[r²SCAN with spin–orbit coupling] Ge4SeS3 (space group Pm), electrons (remark: The undoped crystal's own electrons and holes change the coefficient by 10 μV/K or more up to 10¹⁸ per cm³ at 900 K, and the second set's often at heavier doping and lower temperature too. Those values hang on the gap, and on giving electrons and holes the same relaxation time. r2SCAN usually makes a gap too narrow. HSE06 gives these bands a gap of 1.05 eV): Seebeck coefficient at 300 K (doping 1e+18 per cm³) = -470 μV/K, Seebeck coefficient at 300 K (doping 1e+19 per cm³) = -273 μV/K, Seebeck coefficient at 300 K (doping 1e+20 per cm³) = -88 μV/K, Seebeck coefficient at 300 K (doping 1e+21 per cm³) = -38 μV/K
[HSE06 with spin–orbit coupling] orthorhombic In₄AsP₃ (space group Amm2), n-type conduction: Seebeck coefficient at 300 K (doping 1e+18 per cm³) = -170 μV/K, Seebeck coefficient at 300 K (doping 1e+19 per cm³) = -52 μV/K
[HSE06 with spin–orbit coupling] orthorhombic Cs₂AgNbS₄ (space group Fddd), p-type conduction: Seebeck coefficient at 300 K (doping 1e+18 per cm³) = 688 μV/K, Seebeck coefficient at 300 K (doping 1e+19 per cm³) = 490 μV/K, Seebeck coefficient at 300 K (doping 1e+20 per cm³) = 293 μV/K, Seebeck coefficient at 300 K (doping 1e+21 per cm³) = 103 μV/K
[r²SCAN with spin–orbit coupling] monoclinic SrPt₄As₆ (space group C2/c), p-type conduction (remark: The undoped crystal's own electrons and holes change the coefficient by 10 μV/K or more up to 10¹⁹ per cm³ at 600 K and up to 10²⁰ at 900 K, and the second set's often at heavier doping and lower temperature too. Those values, of which some even have their sign reversed, hang on the gap, and on giving electrons and holes the same relaxation time. r2SCAN usually makes a gap too narrow. HSE06 gives these bands a gap of 0.49 eV): Seebeck coefficient at 300 K (doping 1e+18 per cm³) = 510 μV/K, Seebeck coefficient at 300 K (doping 1e+19 per cm³) = 320 μV/K, Seebeck coefficient at 300 K (doping 1e+20 per cm³) = 160 μV/K, Seebeck coefficient at 300 K (doping 1e+21 per cm³) = 38 μV/K
[HSE06 with spin–orbit coupling] triclinic GaPO₃S (space group P1), p-type conduction: Seebeck coefficient at 300 K (doping 1e+18 per cm³) = 711 μV/K, Seebeck coefficient at 300 K (doping 1e+19 per cm³) = 513 μV/K, Seebeck coefficient at 300 K (doping 1e+20 per cm³) = 317 μV/K, Seebeck coefficient at 300 K (doping 1e+21 per cm³) = 137 μV/K
[HSE06 with spin–orbit coupling] rhombohedral NaTi₂(PO₄)₃ (space group R-3c), p-type conduction: Seebeck coefficient at 300 K (doping 1e+18 per cm³) = 592 μV/K, Seebeck coefficient at 300 K (doping 1e+19 per cm³) = 394 μV/K, Seebeck coefficient at 300 K (doping 1e+20 per cm³) = 204 μV/K, Seebeck coefficient at 300 K (doping 1e+21 per cm³) = 56 μV/K
[r²SCAN with spin–orbit coupling] rhombohedral Sc₂(CN₂)₃ (space group R-3c), n-type conduction: Seebeck coefficient at 300 K (doping 1e+18 per cm³) = -746 μV/K, Seebeck coefficient at 300 K (doping 1e+19 per cm³) = -548 μV/K, Seebeck coefficient at 300 K (doping 1e+20 per cm³) = -350 μV/K, Seebeck coefficient at 300 K (doping 1e+21 per cm³) = -157 μV/K
[HSE06 with spin–orbit coupling] AgB4O6F (space group C2), holes (remark: The holes are so heavy that they may hop rather than move in bands, which the calculation assumes): Seebeck coefficient at 300 K (doping 1e+18 per cm³) = 817 μV/K, Seebeck coefficient at 300 K (doping 1e+19 per cm³) = 619 μV/K, Seebeck coefficient at 300 K (doping 1e+20 per cm³) = 420 μV/K, Seebeck coefficient at 300 K (doping 1e+21 per cm³) = 222 μV/K
[HSE06 with spin–orbit coupling] low-cristobalite GaPO₄, p-type conduction (remark: The holes are so heavy that they may hop rather than move in bands, which the calculation assumes): Seebeck coefficient at 300 K (doping 1e+18 per cm³) = 775 μV/K, Seebeck coefficient at 300 K (doping 1e+19 per cm³) = 577 μV/K, Seebeck coefficient at 300 K (doping 1e+20 per cm³) = 380 μV/K, Seebeck coefficient at 300 K (doping 1e+21 per cm³) = 193 μV/K
[HSE06 with spin–orbit coupling] CdI2-type SiS₂ (space group P-3m1), p-type conduction: Seebeck coefficient at 300 K (doping 1e+18 per cm³) = 668 μV/K, Seebeck coefficient at 300 K (doping 1e+19 per cm³) = 470 μV/K, Seebeck coefficient at 300 K (doping 1e+20 per cm³) = 276 μV/K, Seebeck coefficient at 300 K (doping 1e+21 per cm³) = 103 μV/K
[hybrid DFT (HSE06)] trigonal CsK₂Ho(PO₄)₂ (space group P-3m1), n-type conduction: Seebeck coefficient at 300 K (doping 1e+18 per cm³) = -393 μV/K, Seebeck coefficient at 300 K (doping 1e+19 per cm³) = -203 μV/K, Seebeck coefficient at 300 K (doping 1e+20 per cm³) = -62 μV/K
[HSE06 with spin–orbit coupling] trigonal KAlMo₂O₈ (space group P-3m1), n-type conduction (remark: The electrons are so heavy that they may hop rather than move in bands, which the calculation assumes): Seebeck coefficient at 300 K (doping 1e+18 per cm³) = -806 μV/K, Seebeck coefficient at 300 K (doping 1e+19 per cm³) = -607 μV/K, Seebeck coefficient at 300 K (doping 1e+20 per cm³) = -409 μV/K, Seebeck coefficient at 300 K (doping 1e+21 per cm³) = -211 μV/K